DFT results

Q: What does r2SCAN+rVV10 give for the (010) surface of SrPdSb2 (space group Cmcm) (ending in Sb over Sr)?
A: The averaged surface energy E_surf is 0.85 J/m2 and the mean direction-averaged surface stress (tensile positive) is 1.0 N/m.

Task: estimate the r2SCAN result for a dilute Se solute in Ta2N (space group P-31m) (remark: it replaces Ta).
Answer: solution energy at the solubility limit 4.02 eV and volume difference relative to the pure host 5.3 Å³ per solute atom

Task: estimate the r2SCAN result for the (001) surface of 6-MnP4 (space group P-1) (ending in P over P and Mn).
Answer: ESS − EV (filled surface states) 0.20 eV, E_CBM − ESS (lowest unoccupied surface state) 0.32 eV and isotropic part of the surface stress tensor (positive for tension) 1.0 N/m

Q: What does HSE06 give for a germanium-on-magnesium antisite (Ge_Mg) in orthorhombic Mg2GeO4 (space group Pnma, no. 62) (multiplicity 4, Wyckoff letter c, fractional position 0.22, 0.25, 0.49) (remark: further charges may be stable)?
A: The (2+/0) transition level above the valence band is 3.65 eV and the (2+/0) transition level below the conduction band is 1.83 eV.